DFT results

r²SCAN run on O at an interstitial site in low-density amorphous InGaZnO4, ρ = 5.53 g cm⁻³, at a site where it rests at charge 0 as a peroxide ion, with O bonded to Ga at 1.86 Å, and O bonded to Zn at 2.12 Å, Zn at 2.14 Å, In at 2.22 Å, Fermi level at the conduction band minimum, against ½O2 (remark: a learned potential made the glass; not checked against measurements, and a related check on crystals missed; a single hole may be bound too weakly; one site in one model) finished: formation energy (charge -1) = 0.27 eV
rev-vdW-DF2//r²SCAN+rVV10 run on bare TiN(100), inhibitor layer of benzotriazole (bound by benzotriazole → C6H4N3* + ½ H2), 1.78 nm² cell (remark: r2SCAN+rVV10 missed its lab check on layers' densities and losses; its electronic state is in doubt) finished: reaction energy per added molecule (from 0 to 0.6 per nm²) = -1.88 eV, reaction energy per added molecule (from 0.6 to 1.1 per nm²) = -1.98 eV, reaction energy per added molecule (from 1.1 to 1.7 per nm²) = -1.94 eV, reaction energy per added molecule (from 1.7 to 2.2 per nm²) = -1.96 eV, reaction energy per added molecule (from 2.2 to 2.8 per nm²) = -2.02 eV, reaction energy per added molecule (from 2.8 to 3.4 per nm²) = -1.93 eV
r²SCAN molecular dynamics run on initially bare Si(100), with buckled dimers (p(2×2)), then modified (added H: 5.1 per nm²), recoil ejection of SiH from the surface, kick along the outward normal to the group SiH as a whole, which has 3 Si-Si bonds to the surface and whose Si lies 1.39 Å below the highest atom, 1.18 nm² cell at 0 K, one trajectory after a recoil of 9.696 eV finished: magnetic moment within the SiH's atomic spheres (at 6.84 fs) = 0.00 μB, magnetic moment within the SiH's atomic spheres (at 14.16 fs) = 0.00 μB, magnetic moment within the SiH's atomic spheres (at 22.79 fs) = 0.03 μB, magnetic moment within the SiH's atomic spheres (at 32.39 fs) = 0.02 μB, magnetic moment within the SiH's atomic spheres (at 44.21 fs) = 0.01 μB, magnetic moment within the SiH's atomic spheres (at 58.69 fs) = 0.00 μB
r²SCAN+rVV10 run on Cu(111) with one atom added on the surface, reaction CuCl2(PMe3)* + PMe3(g) → CuCl2(PMe3)2* at the added Cu atom (originally bonded to 3 Cu), 1.37 nm² cell (remark: not checked against measurements; a ligand lies nearer to the terrace than to the adatom; a state may be metastable) finished: reaction energy of the ligand's uptake = -0.80 eV
r²SCAN-D4//ωB97X-D3(BJ) run on the gas-phase dissociative electron attachment e⁻ + WSCl2 → WCl2⁻ + S (remark: not checked against measurements; a ground state's spin is unsure) finished: thermochemical threshold energy at 0 K = 4.09 eV
HISS run on a-InGaZnO (In:Ga:Zn = 1:4:1) with one O atom replaced by N, at an O site originally bonded to Ga at 1.81 Å, Ga at 1.93 Å, Ga at 1.94 Å (remark: a learned potential made the glass; not checked against measurements, and a related check on crystals missed; a single hole may be bound too weakly; one site in one model) finished: transition level below conduction band (+1/0) = 1.56 eV, transition level above valence band (+1/0) = 2.62 eV
r²SCAN+rVV10//rev-vdW-DF2 run on SiF* + H* → HF* + Si* on W(110) (remark: the same calculation in rev-vdW-DF2 missed its lab check; a lower path, on which other bonds change too, may exist) finished: activation barrier from the separately adsorbed reactants = 2.86 eV
rev-vdW-DF2 run on Al(CH3)3* on F-precovered Mo(110), 10.7 F nm⁻², 1.12 nm² cell (remark: the layer rearranges into a higher form than its reference, and a lower one may exist; the layer has a lower arrangement that the search missed) finished: shortest bond from adsorbate Al to surface Mo = 2.74 Å, shortest bond from adsorbate C to surface Mo = 2.43 Å, longest Al-C bond length within the adsorbate = 2.12 Å
r²SCAN run on Al at the coincidence interface of Rh(111) with bcc Ta(110), substituting on the most compressed Rh site, one solute atom per 0.75 nm², matched at 6:5 surface cells, rotated by 19.5°, Ta strained by -0.4% and -2.4% (remark: not checked against measurements; an idealized interface, with no sites tried inside the Ta) finished: segregation energy from a substitutional site in bulk Rh (negative if bound) = 0.09 eV
BEEF-vdW on rescaled rev-vdW-DF2 geometries run on F substituting for one Ta atom at a depth of 0.8 Å in Si-terminated TaSi2(10-12), F relaxes off the site (remark: the same calculation in rev-vdW-DF2 missed its lab check on pure metals; metastable, as the impurity lies lower away from the site) finished: substitution energy (F taken from gaseous HF minus ½ H2, Ta returned to solid Ta) = 1.54 eV, segregation energy (from the like site 4.2 Å deep, negative if this site is favored) = -3.00 eV
harmonic transition-state theory on r²SCAN+rVV10//rev-vdW-DF2 run on reaction Rh(hfac)(CO)2* → Rh(hfac)(CO)* + CO* on Rh(111), hfac: hexafluoroacetylacetonate (remark: the same calculation in rev-vdW-DF2 missed its lab check on barriers; the slab's lower magnetic state isn't used) finished: log10 of the forward rate constant in s⁻¹ (200 °C) = 8.9, log10 of the forward rate constant in s⁻¹ (300 °C) = 9.7, log10 of the forward rate constant in s⁻¹ (400 °C) = 10.3, log10 of the backward rate constant in s⁻¹ (300 °C, per site at unit coverages) = 11.0, log10 of the reaction probability per collision from the gas (300 °C) = 0.0
r²SCAN run on ScAl7N8 in Cm, germanium-on-aluminum substitution, an ordered alloy, on the 2a site with 4 N neighbours at a mean 1.91 Å (remark: this charge state isn't settled) finished: local moment on the Ge atom (charge -2, in its PAW sphere) = 0.17 μB
ωB97M-V/SMD//B3LYP-D4 with 12 explicit outer waters plus a DLPNO-CCSD(T) correction found without them run on the aqueous equilibrium [B(OH)4]⁻ + HF ⇌ [BF(OH)3]⁻ + H2O (remark: not checked against measurements, and ωB97M-V/SMD's mean absolute error on binding constants is 1.8 log units) finished: log10 of the equilibrium constant at 25 °C = 5.3
r²SCAN+rVV10 run on Br2 adsorbate on a bare α-Al2O3(0001) slab, coverage 0.73 per nm², intact finished: net Bader charge on the adsorbate = -0.15 e, vacuum level shift on adsorption = 0.10 eV
PBE0-D3(BJ)//ωB97X-D3(BJ) run on gas-phase abstraction Ru(chd)(CO)3 + CH3 → Ru(cyclo[CH2CHCHCHCHCH])(CO)3 + CH4, chd: 1,3-cyclohexadiene (remark: the same calculation in ωB97M-V missed its lab check on activation energies) finished: activation enthalpy at 298 K (from separated reactants, doublet path) = 17.1 kJ/mol
HSE06-D3(BJ)//r²SCAN+rVV10 run on amorphous SiO2 with 4.1 OH per nm², methylsilane adsorbed, 1.45 nm² cell (remark: not checked against measurements; one patch of a glass that a learned potential made; the slab has a lower form) finished: molecular adsorption energy (negative if bound) = -0.60 eV
r²SCAN+rVV10 run on HCl-exposed hydroxylated m-HfO2(001) (starting surface 7.6 bridging OH/nm², HCl uptake 1.9 per nm²), 1.05 nm² cell finished: mean Bader charge (added Cl bonded to 1 Hf) = -0.74 e, mean Cl-Hf bond length (added Cl bonded to 1 Hf) = 2.580 Å
HSE06+rVV10 on r²SCAN+rVV10 geometries run on single Na atom on freestanding monolayer 1H-WS2 with one W and its six coordinating S atoms removed (remark: not checked against measurements; may not be converged; the empty opening is metastable; assumes that the spin changes freely; leaving the opening costs more) finished: barrier to pass through the sheet from where it lands = 0.06 eV, barrier to pass through the sheet from its deepest site = 0.29 eV
LAK + defect scattering theory run on CoSi2 in Fm-3m, interstitial ruthenium atom (remark: not checked against measurements) finished: residual resistivity in the dilute limit = 8.99 μΩ cm per at.%
r²SCAN+rVV10 run on Zn-doped polar orthorhombic ZrO2 (Pca2₁) with Zn on 9.38% of cation sites and charge-compensating vacancies on 4.69% of O sites, stress-free, one quasi-random Zr29Zn3O61 cell (remark: not checked against measurements) finished: Hill bulk modulus = 198 GPa, Hill shear modulus = 83 GPa
PBEsol run on Ge(100)-(2×1), with one OH and one H on each dimer, and every OH on the same side of the row, band of the rock of CH3 bonded to Si (mixed with the antisymmetric Si-C stretch of CH3 bonded to Si; the 2nd highest in wavenumber of 3 such; 2 modes per cell) at the reacting site after the step O-H* + SiMe3(NMe2) → O-SiMe3* + HNMe2, 1.3 nm² cell (remark: not checked against measurements; the product may have lower forms; rough, from few k-points) finished: infrared intensity (per cell, summed over both in-plane directions) = 56 km/mol
ωB97M-V//ωB97X-D3(BJ) run on gaseous ReO2, name: rhenium dioxide finished: Re 6s share of the orbital emptied by vertical ionization = 35 %, Re 5d share of the orbital emptied by vertical ionization = 32 %, O 2p share of the orbital emptied by vertical ionization = 24 %, share of the orbital emptied by vertical ionization that lies outside the free atoms' occupied shells = 8 %, root-mean-square radius of the orbital emptied by vertical ionization = 1.5 Å
rev-vdW-DF2 run on reaction Ru(Me-amd)* → Ru(CH3NC(CH3)NCH2)* + H* on Ru(10-11), Me-amd: N,N'-dimethylacetamidinate finished: C-H distance in the transition state (breaking bond) = 1.45 Å, magnitude of the transition state's imaginary frequency (rigid slab) = 886 cm-1, net Bader charge on the adsorbate in the transition state = -0.31 e, zero-point correction to the forward barrier = -0.14 eV
r²SCAN+rVV10 run on MFM capacitor at V = 0 (film: Pca21 Hf0.5Zr0.5O2 (001), both electrodes: Mo (110)), 8 cation planes thick, ordered alloy, bcc Mo strained to fit the film, abrupt single-domain model, polarization counted from cubic fluorite, with 1/2 F added for each outermost cation at its top interface, polarized away from the top interface, planes counted from the interface that the polarization points away from (remark: not checked against measurements) finished: mean cation Bader charge in cation plane 1 = 2.59 e, mean cation Bader charge in cation plane 2 = 2.67 e, mean cation Bader charge in cation plane 3 = 2.67 e, mean cation Bader charge in cation plane 4 = 2.67 e, mean cation Bader charge in cation plane 5 = 2.67 e, mean cation Bader charge in cation plane 6 = 2.67 e
optB88-vdW//rev-vdW-DF2 run on Zn(C2H5)2 adsorbed on Ir(111) (remark: the same calculation in rev-vdW-DF2 missed its lab check; some starts fell apart, so it may be short-lived) finished: adsorption energy (negative if bound) = -1.81 eV, formation energy (against Zn(s), CH4(g) and H2(g)) = 1.90 eV
r²SCAN+rVV10 run on a shorted capacitor of wurtzite Al0.67Sc0.33N (0001) between MoO2-ended SrMoO3(001) electrodes, 8 cation planes thick, ordered alloy with zigzag chains of the rarer cation, cubic perovskite SrMoO3 strained to fit the film, single domain, polarity named as it started (remark: not checked against measurements) finished: mean out-of-plane polar cation-anion offset in the bulk = 0.50 Å
optB88-vdW//r²SCAN+rVV10 run on amorphous Ta2O5 with 4.7 OH per nm², reaction Ru(tmm)(CO)3 → Ru(tmm)(CO)2* + CO (Ru(tmm)(CO)3 = tricarbonyl(trimethylenemethane)ruthenium) at a full inhibitor layer of butanethiol (bound by BuSH + OH* → C4H9S* + H2O; 3.1 per nm²), 1.27 nm² cell (remark: not checked against measurements; one patch of a glass that a learned potential made; the slab has a lower form) finished: reaction energy (from the separated reactants to the adsorbed products) = 0.81 eV, reaction energy (from the separated reactants to the separated products) = 0.83 eV
RPBE + transition-state theory with r²SCAN vibrations run on W5Si3 in I4/mcm, stoichiometric crystal (remark: the same calculation in r2SCAN missed its lab check on diffusion in compounds; leaves out a mechanism that could be faster; a lower path may exist) finished: Arrhenius activation energy at 300 °C of the net-transport (not tracer) diffusivity of whole formula units (along c) = 3.08 eV, log10 of the net-transport (not tracer) diffusivity of whole formula units in cm²/s at 100 °C (along c) = -42.5, log10 of the net-transport (not tracer) diffusivity of whole formula units in cm²/s at 300 °C (along c) = -28.0, log10 of the net-transport (not tracer) diffusivity of whole formula units in cm²/s at 400 °C (along c) = -24.0
ωB97M-V//ωB97X-D3(BJ) run on the gas-phase dissociation AlH(tBu)⁻ → Al(tBu) + H⁻ (remark: not checked against measurements) finished: dissociation energy at 0 K = 2.28 eV
LAK on r²SCAN geometries run on amorphous oxide of In and Zn in the atomic ratio 1:3, O atom (bonded to 1 In and 3 Zn at 1.96 to 2.14 Å), defect-free, quenched sample 2 (remark: such values missed their lab check; a learned potential made the glass) finished: quadrupole coupling C_Q of ¹⁷O = -1.34 MHz
HSE06 run on Y3Pd2Si3 in Cmcm, r2SCAN structure, axes a < b < c finished: mean Fermi velocity = 5.30 ×10⁵ m/s
r²SCAN+rVV10 run on hydroxylated monoclinic ZrO2(-111), with 4.5 bridging OH per nm², inhibitor layer of bis(dimethylamino)dimethylsilane (bound by SiMe2(NMe2)2 + H* → SiC4H12N* + C2H7N), 1.33 nm² cell, 0.8 molecules per nm² finished: highest occupied level of the slab (relative to vacuum) = -6.00 eV, lowest unoccupied level of the slab (relative to vacuum) = -1.59 eV